DFT results

1. TaMoN$_{2}$, (10$\bar{1}$0)-oriented film, slab thickness of about 8 Å: DFT (r2SCAN) vacuum work function 4.4 eV
2. Cs4Pb4Br11Cl (Pm): DFT (LDA) ΔE$_{f}$ -1.6 eV per atom